* SiH adsorbed on Ru(0001) precovered with 11.8 F per nm², 1.02 nm² cell: optB88-vdW//rev-vdW-DF2 (remark: the same calculation in rev-vdW-DF2 missed its lab check on clean surfaces; an adsorbed state may be short-lived) energy of formation from SiH4(g) and H2(g) -0.31 eV, change in E_ads with respect to the pristine surface (positive = less strongly bound) 1.20 eV
* cyclo-CCHCHCHCH adsorbed on Mo(111): r²SCAN+rVV10//rev-vdW-DF2 (remark: the same calculation in rev-vdW-DF2 missed its lab check) energy of formation from CH4(g) and H2(g) 4.70 eV
* amorphous InGaZnO4 with one O atom replaced by F, at an O site originally bonded to In at 2.05 Å, In at 2.06 Å, In at 2.12 Å, Fermi level at the conduction band minimum, against ½F2 and ½O2: r2SCAN (remark: a learned potential made the glass; not checked against measurements; one site in one model; in a larger cell the conduction band may take its electrons; includes a lasting rearrangement of the glass) ΔEf (charge -1) 1.64 eV
* CCC/Rh(211) adsorption system: RPBE//rev-vdW-DF2 (remark: the same calculation in rev-vdW-DF2 missed its lab check) energy of formation from CH4(g) and H2(g) 5.45 eV